compound	space group	system	functional	remark	result	lab value
trigonal ScGe2SbSe5	P3m1, #156	-1.5% uniaxial strain along [1-100]	LDA	-	computed electronic band gap 0.29 eV	-
ScNbO4	Cmmm	-	MACE-MPA-0 (machine-learned potential)	-	K_0 173 GPa	-
orthorhombic MgSiP2 (magnesium silicon diphosphide)	Pna21, #33	-	PBEsol	-	theoretical density 2.278 g/cm³; average nearest-neighbour interatomic distance 2.311 Å; lattice constant a 6.548 Å; lattice parameter b 8.051 Å; lattice parameter c 6.324 Å; ⟨d_NN⟩ (P site, 4-fold coordination) 2.394 Å	MgSiP2 (chalcopyrite, I-42d): density = 2.3 g/cm³ (298 K, X-ray)
Zr3Nb2N5	R-3m	-	SevenNet-0 (machine-learned potential)	without LO-TO splitting	highest-frequency Γ mode without LO–TO splitting 536 cm-1	-
rhombohedral Sn2CGe	R3m, #160	+0.75% biaxial strain in the (0001) plane	LDA	-	cell volume per atom 21.5 A^3/atom	-
monoclinic SnGe2O6	C2, #5	+1% biaxial strain in the (010) plane	PBEsol	-	strain energy per atom 0.453 meV atom⁻¹; mean biaxial stress (tension positive) 0.681 GPa	-
Ta3Al	Pm-3n	-	PBEsol	-	cell volume per atom 17.1 A^3/atom	-
monoclinic W4FeNiB4	C2/m, #12	-3% biaxial strain in the (100) plane	PBEsol	-	longest Ni–X distance (X = first-shell neighbor) 2.061 Å; out-of-plane strain normal to (100) 2.475 %	-
CsCdF2I	Pmmm	-	PET-MAD-S 1.6 (machine-learned potential)	-	VRH shear modulus G 14.05 GPa; E_Hill 37.31 GPa; ν_H 0.328; polycrystalline longitudinal elastic wave velocity v_l 3.271 km/s; transverse elastic wave velocity in the polycrystal 1.655 km/s; Debye temperature (elastic) 185.1 K	-
tetragonal SnGaSbS4	I-4m2, #119	-	PET-MAD-S 1.6 (machine-learned potential)	-	lowest ω_opt(Γ) (< 0 if imaginary) -145.8 cm-1	-
orthorhombic Ca2TiSnO6	Pmm2, #25	at 16 GPa	PBEsol	-	longest O–X distance (X = first-shell neighbor) 1.985 Å; volume change -9.270 %	-
tetragonal SrIn2Ag	P4/mmm, #123	-	r2SCAN	-	computed electronic band gap 0.00 eV	-
HfZr3O8	Amm2	-	mBJ	-	computed lowest direct bandgap 5.161 eV	-
Li7Cr5O12	C2/m	-	PBE+U	-	cell volume per atom 9.0 A^3/atom	-
cubic Mg (elemental magnesium)	Fm-3m, #225	-	PBEsol	-	Debye temperature (elastic) 352.2 K	Mg (phase not stated): Debye temperature = 400 K (limit as T approaches 0 K)
orthorhombic MgAg2	Cmcm, #63	-	PBE	-	computed electronic band gap 0.00 eV	-
monoclinic GeSi2	Cm, #8	+1% uniaxial strain along [010]	GFN1-xTB (tight binding)	-	strain energy per atom 0.787 meV atom⁻¹; σ_uniaxial (tensile > 0) 1.108 GPa	-
Sn3Si5	P-43m	-1.2% uniaxial strain along [111]	GFN1-xTB (tight binding)	-	lowest ω_opt(Γ) (< 0 if imaginary) 25.45 cm-1	-
W2NbC3	P-3m1	-	r2SCAN	doubtful: it includes the strain energy of another functional's geometry	E_f -0.09 eV/atom	-
cubic KLaFeTaO6	F-43m, #216	-	PBEsol	-	total magnetic moment per atom 0.48 Bohr magnetons per atom	-
monoclinic ZrTaNb4N6	C2/m, #12	at 7.5 GPa	r2SCAN	-	density of states within about 0.4 eV of the Fermi energy 0.288 states/eV per atom	-
Ge7Sn	P3m1	-3% biaxial strain in the (0001) plane	SevenNet-l3i5 (machine-learned potential)	-	lowest ω_opt(Γ) (< 0 if imaginary) 34.95 cm-1	-
ScAlO3	C2/m	+0.75% biaxial strain in the (001) plane	LDA	-	strain energy per atom 1.108 meV atom⁻¹; mean biaxial stress (tension positive) 2.632 GPa	-
monoclinic AgLi7O4	Cm, #8	-	PBEsol	doubtful	reciprocal of the direction-averaged inverse hole effective mass 4.681 m₀	-